Calculated properties

Within the Bethe-Salpeter equation (on r²SCAN's bands), LiSbO2 [C2/c] is found to have a BSE binding energy of the lowest singlet exciton of 0.536 eV, a singlet–triplet exchange splitting of the lowest exciton of 382.3 meV, an oscillator strength of the first bright exciton along its strongest polarization direction of 6.8 per nm³, a total oscillator strength f_tot of the first bright exciton of 2.27 per nm³, an offset above S1 of the lowest singlet exciton that is not optically dark of 0.000 meV and a first bright exciton energy above S1 of 0.000 meV.

YTh4N5 [R-3m, #166] was studied in r2SCAN, where its formation energy from the elements equals -1.76 eV per atom.

A (211)-oriented surface of Sc3AlH [Pm-3m, #221] was studied in r2SCAN, where its surface energy γ equals 1.36 J m-2.

Within r2SCAN, the (01-15) surface of NaGa2As2 [R-3m] is found to have an E_vac − EF of 4.02 eV.

Within r2SCAN, MoRu6Al5 [Immm, #71] is found to have a density of 8.58 g/cc, a formation energy with respect to competing phases of -3 meV per atom, an E_coh per atom of 5.78 eV per atom and an electronic DOS g(EF) of 0.38 per eV per atom.

Within PBEsol, Cu2GeO3 [Cmc2_1, #36] is found to have a bulk modulus B of 53 GPa.

A (10-14)-oriented surface of Ti2BS [R-3m, #166] was studied in PBEsol, where its surface energy γ equals 1.33 J m-2.

Within Boltzmann equation in r²SCAN, Gd2W2O9 [P21/c] is found to have a relative coherence contribution to the lattice thermal conductivity at 300 K (BTE, r2SCAN) of 21.27 % and a r2SCAN average phonon linewidth-to-frequency ratio at 300 K of 2.5 %.

Within r²SCAN+U, Fe2WO5 [Cc, #9] is found to have a maximum atomic magnetic moment μ_max of 3.44 Bohr magnetons, a net magnetization of 0.00 T and an energy of the lowest non-ferromagnetic order relative to the ferromagnetic state of -25 meV per magnetic atom.

Mg2PtAg [Fm-3m, #225] was studied in r²SCAN+rVV10, where its density equals 8.91 g/cc, its formation energy with respect to competing phases equals -14 meV per atom, its E_coh per atom equals 3.79 eV per atom and its electronic DOS g(EF) equals 0.30 per eV per atom.

KLiSn2Te3 [P4/nmm, #129] was studied in r²SCANh, where its V/N equals 32.8 Å3/atom.

Within r2SCAN, the (12-32) surface of K3Zn7TlSn6Sb10 [R3c] (remark: may be polar) is found to have a surface energy γ of 0.41 J m-2.

Ti3Po2O10 [P1, #1] was studied in r2SCAN, where its formation energy from the elements equals -2.36 eV per atom.

A (201)-oriented surface of LuNiSi [Pnma, #62] (no spin) was studied in r2SCAN, where its E_vac − EF equals 3.79 eV.

ZrTi2Nb4In [P4mm] was studied in r²SCAN+rVV10, where its formation energy from the elements equals -0.08 eV per atom.

Within Boltzmann equation in PET-MAD, on a structure that the potential relaxed and DFT didn't, CsInSe2 [Pbca] (temperature: 300) is found to have an average lattice thermal conductivity at 300 K from the Boltzmann transport equation with a machine-learned potential of 0.37 W/mK, a lattice contribution to the thermal conductivity at 300 K, maximum over all directions (Boltzmann transport, machine-learnt potential) of 0.50 W/mK, a κL along the lowest-κ direction at 300 K (MLIP, BTE) of 0.26 W/mK, a max/min LTC anisotropy at 300 K (MLIP-BTE) of 1.93, an average isotopically pure lattice thermal conductivity at 300 K (BTE, machine-learning potential) of 0.37 W/mK and an average phonon linewidth-to-frequency ratio at 300 K from the Boltzmann transport equation with a machine-learned interatomic potential of 5.15 %.

La2TaNbO2N4 [Pmn21] was studied in HSE06, where its formation energy from the elements equals -2.02 eV per atom.

Within r2SCAN, WSiO5 [Pnma, #62] is found to have a formation energy from the elements of -2.57 eV per atom.

YZrTe2 [R-3m, #166] was studied in r²SCAN, from the optical spectrum, where its Drude plasma frequency equals 3.10 eV.

Within r2SCAN, a (0001)-oriented surface of LaPdAs [P6_3/mmc, #194] is found to have an E_vac − EF of 2.02 eV.

SrNi2F6 [P-31m, #162] was studied in r²SCAN+U, where its shear modulus of elasticity equals 29 GPa and its Young's modulus E equals 77 GPa.

wurtzite AlP was studied in r2SCAN, where its formation energy from the elements equals -0.74 eV per atom. Measurements on AlP (cubic, F-43m) find a formation enthalpy of -164.4 kJ/mol (298 K).

Within PBEsol, Ca3YO4 [I4/mmm, #139] (wavelength: 633, thickness: 10) is found to have a 633 nm reflectivity contrast between light polarizations of 25 points, an average 400–700 nm optical absorption per particle volume for a small spherical nanoparticle in water of 6.1 μm² per μm³, an average 700–1350 nm optical absorption per particle volume for a small spherical nanoparticle in water of 53.1 μm² per μm³ and a mean imaginary relative permittivity ε″ due to interband transitions in the 800–2500 nm range of 0.7.

Gd3NbO7 [Ama2, #40] was studied in r²SCAN, with PBEsol's ε∞, where its maximum zone-center phonon frequency with LO-TO splitting equals 837 cm^-1 and its maximum refractive index n over all polarization directions equals 2.30.